Calculated properties

crystal	space group	case	measured	method	result
Li2MgSiSe4	Pmn21	-	-	r²SCAN	density 3.36 g/cc; E_hull (compound itself excluded from the hull) -1 meV atom⁻¹; crystal binding energy relative to isolated atoms 3.60 eV atom⁻¹
GeS2 (germanium disulphide)	P63mc	-	-	vdW-DF-cx	energy per unit area required to peel a layer from the bulk 19.5 meV/Å^2
ZrRhCu2	Pmmn	-	-	r²SCAN	mean atomic volume 14.5 Å^3/atom
Ag2CdSiSe4	Pmn21	-	-	HSE	computed minimum direct band gap 1.45 eV; computed Eg (with SOC) 1.45 eV; density 5.38 g/cc; E_hull (compound itself excluded from the hull) -7 meV atom⁻¹
CuSe2	I-42m	no spin	-	r2SCAN+rVV10	density 5.38 g/cc; crystal binding energy relative to isolated atoms 3.19 eV atom⁻¹; DOS at EF 0.618 per eV per atom
Ag2GeS3	Cmc21	-	density = 4.82 g/cm³ (orthorhombic, experimental)	r2SCAN+rVV10	density 4.85 g/cc; E_hull (compound itself excluded from the hull) 13 meV atom⁻¹; crystal binding energy relative to isolated atoms 3.55 eV atom⁻¹
MgHgSeS	R3m	interstitial O	-	the study of a defect (r2SCAN+rVV10, against HSE06's band edges)	defect formation energy at mid-gap under the most favorable growth conditions 1.74 eV; energy to form the interstitial from its elemental reservoir at a mid-gap Fermi level -0.93 eV
Sr4CoTaO8	Cmmm	-	-	HSE	computed minimum direct band gap 3.85 eV
(110) chalcopyrite zinc silicon diarsenide surface	-	-	-	HSE06, as a correction to r2SCAN+rVV10	HSE06 ionization potential 5.37 eV; HSE06 electron affinity 3.68 eV
delta′-strontium metasilicate	P21/c	C interstitial defect	-	r2SCAN, against HSE06's band edges	donor ionization energy 3.01 eV; defect acceptor level above the valence band edge 3.69 eV; deepest defect transition level, from the nearer of the VBM and CBM 3.01 eV
(201) Hf2Ti3C4 surface	C2/m	-	-	r²SCAN	WF 3.53 eV
TlS (thallium monosulfide)	R-3m	(10-14) facet	-	r²SCAN	H2O adsorption energy ΔE_ads in the molecular state from r2SCAN -0.40 eV
(011) ZrAsS surface	Immm	-	-	r2SCAN+rVV10	WF 5.02 eV
Co3PbSn5	C2/m	(010) surface	-	r²SCAN	WF 4.35 eV
Zr4C3	C2/m	-	-	GGA-PBEsol	density 6.57 g/cc; E_hull (compound itself excluded from the hull) 96 meV atom⁻¹; DOS at EF 0.32 per eV per atom
KCa(CO3)F (potassium calcium fluorocarbonate)	P-6m2	-	-	r2SCAN+rVV10	magnetic moment 0.00 μ_B/atom